Calculated properties

BAs (space group F-43m) doped with 5.7×10²⁰ cm⁻³ Sn occupying 1.56% of the B sublattice, periodic neutral impurities, r2SCAN lattice of the undoped host, spin-orbit coupling neglected; HSE06 on r2SCAN geometries (remark: this method missed its lab check); Fermi level position with respect to the valence band edge (E_F − E_v) 1.923 eV; m*_opt (electrons) 0.328 m0; unscreened plasma frequency 1.55 eV
Ir(111) (clean surface), ordered monolayer of the alkyne C8H6 (R-C≡CH → RCC* + ½ H2, R = phenyl), coverage 3.93 molecules nm⁻², 2 per surface cell; rev-vdW-DF2 (remark: not checked against measurements); bare-substrate work function 5.79 eV
pair of neutral N and Sn atoms in vacuum, energies in the center-of-mass system, collision at zero impact parameter, lowest state found; scalar-relativistic CCSD(T) (remark: not checked against measurements); closest-approach distance at 1000 eV 0.4488 angstrom; closest-approach distance at 3000 eV 0.2872 angstrom
SiH3(NiPr2) adsorbed on Si0.5Ge0.5(100)-(2×1), with one Cl on each dimer atom, coverage 0.82 per nm², intact; r2SCAN+rVV10 (remark: not checked against measurements; one random arrangement of the alloy; at best metastable, as a reacted form is lower in r2SCAN+rVV10); E_ad (negative values indicate attraction to the surface) -0.43 eV
reaction CuCl* → Cu* + Cl* on Al-terminated θ-CuAl2(001) precovered with 19.2 H per nm², in-plane cell area 1.46 nm²; harmonic transition-state theory on r2SCAN+rVV10//rev-vdW-DF2 (remark: the same calculation in rev-vdW-DF2 missed its lab check on clean surfaces' barriers; the surface itself rearranges; the barrier may be too high, as the path starts above the reactants' lowest state; the saddle has no imaginary mode on a rigid slab; the layer rearranges into a higher form than its reference, and a lower one may exist; the saddle is mainly another motion than the bond's breaking); lg(k_rev/s⁻¹) at 300 °C, site-normalised, unit coverages 2.4
HfSi2 (Cmcm, no. 63), freestanding NW (wire axis ∥ [100], D = 0.92 nm), 15-atom Hf5Si10 repeat unit; r2SCAN; broken-bond fraction of the ideal bulk-truncated structure (bulk bonds ≤ 3.23 Å) 26 %; share of atoms with fewer nearest neighbours than in the bulk (ideal cut) 73 %
SnO2 (P42/mnm) heavily doped with Se to 1.7×10²¹ cm⁻³ (3.12% substitution of O), supercell with periodic neutral dopants, lattice constants from r2SCAN for the undoped host, m site, no spin-orbit; LAK on r2SCAN geometries (remark: not checked against measurements; another form is close in energy, and other methods may prefer it); impurity scattering potential for electrons (rms matrix element times cell volume) at q = 0.82 Å⁻¹ and 1.90 eV from the conduction band edge 41 eV Å³
bare Ru(0001), band of the C-H stretch of CH3 bonded to N (the 5th highest in wavenumber of 7 such; 2 modes per cell) at the reacting site after the step Ta(NMe2)5 → Ta(NMe2)4* + NMe2*, 1.0 nm² cell; rev-vdW-DF2 (remark: such values missed their lab check in r2SCAN+rVV10; the product may have lower forms); intensity-weighted harmonic frequency ΣI_iω_i/ΣI_i 2814 cm-1
Si vacancy near the interface of nitrided SiO2 on the polar faces of 4H-SiC, 3.2 Å inside 4H-SiC at interface 1 with nitrided SiO2 (Si face, (0001)); TASK (remark: one site in one model; the defect moves or rebonds away from this site; its rebonding leaves an atom further out short of a bond; a broken-symmetry spin state; the same calculation in HSE06 missed its lab check); E_t − E_v (+1/0), 4H-SiC 1.58 eV
Zn-Si co-doped wurtzite AlN with 16.7% Zn and 16.7% Si on the cation sites, (0001) film, equibiaxial strain +1%, one SQS realization (Al32Zn8Si8N48), lowest unconstrained path found for polarization switching in 48 f.u.; r2SCAN+rVV10 (remark: not checked against measurements); ΔE_sw (switching barrier) 91.0 meV per formula unit
beta-Ga2O3, complex formed by a Fe dopant on a Ga site and a Ge dopant on a Ga site, charge 0, spin 2, on the Ga site with 4 O at a mean 1.84 Å and the Ga site with 6 O at a mean 2.00 Å, about C1 symmetry, nucleus: Ge with 4 O at 1.73 to 1.78 Å, part of the defect, 3.32 Å from the atom with the most spin; r2SCAN on HSE06 geometries; ⁷³Ge quadrupolar coupling constant 25.8 MHz; local spin population from Voronoi analysis 0.004 electrons
β-Si3N4 (P63/m), interstitial H next to interstitial H, net spin 0 μB at charge +2 and 1 μB at charge +1; DD-r2SCAN (remark: one charge is never the lowest (negative U); the pair isn't bound at some charges; one vibration describes it poorly; from an extrapolated curve; such values missed their lab check); Huang–Rhys factor in charge state +1, starting from the geometry of charge state +2 25
a-InGaZnO4 (low density, 5.24 g/cc), O atom (of a hydroxyl; neighbours Ga at 1.94 Å (which has 5 O), In at 2.31 Å (6 O); H at 0.968 Å; 0.97 Å from the defect) at interstitial H (charge +1; as a hydroxyl; nearest metals Ga at 2.4 Å, Ga at 2.6 Å, In at 2.8 Å, In at 3.1 Å and Zn at 3.3 Å); HSE06 ΔSCF on r2SCAN geometries (remark: a learned potential made the glass; includes a lasting rearrangement of the glass; without the cell's charged background, about 0.2 eV higher per unit of positive charge); O 1s XPS binding energy shift vs. the mean over O atoms in the defect-free film 1.38 eV
transition state of the gas-phase protolysis TiCpCl2F + HF → TiCpClF2 + HCl, via the spin-singlet route; ωB97X-D3(BJ); d(Ti–Cl) of the breaking bond 2.68 angstrom; Ti-Cl Mayer bond order (breaking bond) 0.52; d(H–F) of the breaking bond 1.22 angstrom; H-F Mayer bond order (breaking bond) 0.35; distance between the Ti and F atoms of the bond being made 2.00 angstrom; Ti–F Mayer bond order (forming bond) 0.55
initially bare In0.5Ga0.5As(110), after adsorbing 5.5 Cl per nm², reaction HCl(g) → Cl(surface) + 1/2 H2(g), 1.46 nm² cell; RPBE//r2SCAN+rVV10 (remark: r2SCAN+rVV10 missed its lab check on metals; a rebuilt layer, which a real surface needn't reach; the alloy is an ordered stand-in); mean reaction energy between zero coverage and this coverage -0.61 eV
product complex for the gas-phase protonolysis reaction SiF3NH2 + NH3 → SiF2(NH2)2 + HF, S = 0; PW6B95-D3(BJ)//ωB97X-D3(BJ) (remark: not checked against measurements); enthalpy relative to the separated reactants at 298 K 39.9 kJ mol⁻¹
otherwise H-terminated Ge(110), reaction PCl3(g) → PCl2* + Cl* (dissociative adsorption) at two bonded surface atoms (bare Ge and bare Ge), A = 1.36 nm² per surface cell; r2SCAN+rVV10; zero-point energy correction to the activation energy from the adsorbed state -0.03 eV; ZPE correction to the transition state energy, referenced to the separated reactants 0.01 eV; ZPE(adsorbed state before reaction) − ZPE(separated reactants) 0.03 eV; ΔE_ZPE of the product state, referenced to the separated reactants 0.04 eV
5.6 HCl/nm² adsorbed on hydroxylated monoclinic ZrO2(001) with an initial bridging-OH coverage of 7.5 nm⁻², reaction HCl(g) → HCl(surface, split or whole), surface area of 1.07 nm² per cell; r2SCAN+rVV10 (remark: not checked against measurements; a rebuilt layer, which a real surface needn't reach); mean reaction energy between zero coverage and this coverage -1.21 eV; avg. reaction energy, initial coverage 3.7 nm⁻², final coverage as stated -0.62 eV
zinc-blende GaP (F-43m, no. 216), As interstitial defect, defect charge -1, carrier-phonon scattering not included; PBEsol (partly with r2SCAN force constants) + T-matrix and Boltzmann transport (remark: the same calculation in r2SCAN missed its lab check on dopants that give free carriers; the defect's scattering is probably a little low; rough, as it's largely extrapolated to long waves; from a small supercell, whose images affect the defect strongly); lattice thermal conductivity (LTC) with 1 × 10^21 defects/cm^3 at T = 300 K 7.10 W/(m K)
glassy GeO2, reaction Ge-O + HCl → Ge-Cl + H-O of one molecule with one Ge-O bond, for cleavage of one 1.75 Å bond selected for a low transition-state energy, where the attacked Ge has 4 O neighbors and the departing O has 2 Ge neighbors, with an Ge–O–Ge angle of 119°; rev-vdW-DF2 on r2SCAN+rVV10 geometries (remark: barely checked against measurements; a learned potential made the glass; other bonds change too; probably about 0.2 eV too low, to judge by coupled cluster on molecules; the highest of 3 saddles; a higher saddle may lie on the way); transition-state energy relative to the gas-phase molecule and pristine glass 0.00 eV; reaction barrier measured from the molecule's most stable state beside the bond 0.44 eV
WOF4* → WOF3* + F* on W-precovered, Si-terminated tetragonal WSi2(112) (18.5 W/nm²), in-plane cell area 1.24 nm²; harmonic transition-state theory on rev-vdW-DF2 (remark: this method missed its lab check on clean surfaces' barriers; the layer is metastable; only an estimate, as no saddle converged; may be too fast, as any rise to the separated fragments isn't counted); log10 of the reaction probability per incident gas molecule at 300 °C 0.0
Ge3≡Ge• dangling bond near the Al2O3/Ge(001) interface, 0.6 Å into the Ge from interface 2, the lower (001) face of Ge against Al2O3, total charge -1, reaction: Ge-H + H in a bond of the channel → bare Ge + H2; r2SCAN + harmonic transition-state theory (remark: one path at one site in one model; the bonds that change differ from those named; only H's modes are counted; no tunnelling; not checked against measurements); k_H/k_D for the forward reaction at 125 °C 2.9; k_H/k_D for the forward reaction at 400 °C 2.0
amorphous SiO2 with 4.1 OH groups per square nanometer, reaction O-H* + O-Fe(iPr-amd)* → (O)2Fe* + HiPr-amd (later ligand exchange; following O-H* + Fe(iPr-amd)2 → O-Fe(iPr-amd)* + HiPr-amd; the grafted Fe is bonded to one O of the surface; iPr-amd = N,N'-diisopropylacetamidinato), A = 1.45 nm² per surface cell; transition-state theory on RPBE//r2SCAN+rVV10 (remark: r2SCAN+rVV10 missed its lab check on barriers; a lower path may exist; may be largely strain; one patch of a glass that a learned potential made; the products lie above the transition state); log10[k(100 °C)/s⁻¹] 10.1; log10[k(200 °C)/s⁻¹] 10.7; log10[k(300 °C)/s⁻¹] 11.0; log10[k(400 °C)/s⁻¹] 11.2
gaseous HfCp2(NH2)2, name: diamidobis(cyclopentadienyl)hafnium; G0W0@ωB97X-D3(BJ)//ωB97X-D3(BJ) (remark: not checked against measurements); ionization energy of occupied level 7, counted from the highest, degenerate levels grouped 12.8 eV; ionization energy of occupied level 8, counted from the highest, degenerate levels grouped 13.1 eV; ionization energy of occupied level 9, counted from the highest, degenerate levels grouped 13.7 eV; ionization energy of occupied level 10, counted from the highest, degenerate levels grouped 14.0 eV; ionization energy of occupied level 11, counted from the highest, degenerate levels grouped 15.0 eV; ionization energy of occupied level 12, counted from the highest, degenerate levels grouped 17.5 eV
MgZnSe2 (P-4m2), interstitial Au, an ordered alloy, with the pure elements as reservoirs; rev-vdW-DF2 with HSE06 band edges (remark: a lower state may be missing; not checked against measurements); formation energy for E_F in the middle of the band gap 1.80 eV; energetically most favorable charge state, Fermi level halfway between VBM and CBM 1 e
3C-SiC (F-43m, no. 216), complex formed by a C-on-Si antisite and an O dopant on a C site, 3C polytype, charge +1, C3v symmetry, atom: the defect's O, with 3 Si as neighbours; r2SCAN; single-atom spring constant k_max along the stiffest direction with all other atoms clamped 14.8 eV/Å²; second-largest eigenvalue of the single-atom Hessian (all other atoms frozen) 14.6 eV/Å²; on-site force constant along the softest direction (all other atoms fixed) 10.5 eV/Å²
gaseous SiFCl, name: chlorofluorosilylene; binary-encounter-Bethe (BEB) theory on G0W0 levels//ωB97X-D3(BJ) (remark: not checked against measurements); 100 eV total electron ionisation (EI) cross-section 7.21 Å²; 200 eV total electron ionisation (EI) cross-section 5.76 Å²; 500 eV total electron ionisation (EI) cross-section 3.41 Å²; 1000 eV total electron ionisation (EI) cross-section 2.07 Å²
alpha-Al2O3, complex formed by a F dopant on an O site and a N dopant on an O site, charge -1, spin 1/2, about C1 symmetry, nucleus: O with 4 Al at 1.86 to 1.90 Å, 1.87 Å from the atom with the most spin; HSE06 (remark: this charge is never the stable one); a_iso(¹⁷O) -108 MHz; ¹⁷O anisotropic HFCC A_aniso (A∥ = A_iso + 2A_aniso) -6.68 MHz; local spin population from Voronoi analysis 0.061 electrons; s-projected spin magnetization within the atom's PAW sphere 0.011 electrons; integrated p spin density inside the atomic PAW sphere 0.029 electrons
S at a Cu site of the metastable coincidence interface joining the Al-terminated (001) face of θ-CuAl2 to the N-terminated (0001) face of WC-type TaN, substitutional at the most loosely packed Cu site, 1.08 nm² per solute, 3:15 supercell matching, rotation 15°, in-plane strain in TaN of 0.1% and -3.7%; r2SCAN (remark: not checked against measurements; an idealized interface, with no sites tried inside the TaN; the clean interface may be only metastable; a lower structure may exist; the solute relaxes over 1 Å off that site); segregation energy from its most stable form, off the lattice sites beside an empty Cu site, in bulk CuAl2 (negative if bound) -1.34 eV
glassy Y2O3, one He atom; PBE0-D3(BJ) on r2SCAN+rVV10 geometries (remark: not checked against measurements; a learned potential made the glass; in some cells counted from a lower form of the glass); E(host + gas) − E(host) − E(free gas) at the most stable site (median of 5 cells) 0.21 eV
amorphous La2Hf2O7, reaction Hf-O + H2 → Hf-H + H-O of one molecule with one Hf-O bond, at one 2.15 Å bond picked for a low transition state and for a low product, with the attacked Hf bonded to 6 O, and the leaving O to 2 Hf and 2 La at angles of 90°, 123° and 126° to the bond; PBE0-D3(BJ) on r2SCAN+rVV10 geometries (remark: barely checked against measurements; a learned potential made the glass; other bonds change too; probably about 0.2 eV too low, to judge by coupled cluster on molecules; the search is unsure in glasses with a metal; the energy may include a settling of the glass); transition-state energy relative to the gas-phase molecule and pristine glass 0.50 eV
Mo3Si (Pm-3n, no. 223), In diffusion via vacancies, on the Mo sublattice, in a pair with one Mo vacancy; r2SCAN; Bader charge on In in the most stable configuration 0.35 e; m_In, lowest-energy state 0 μ_B; ground-state relaxation volume -0.8 Å3; shortest In–Si interatomic distance in the most stable configuration 2.68 angstrom; shortest In–Mo interatomic distance in the most stable configuration 2.87 angstrom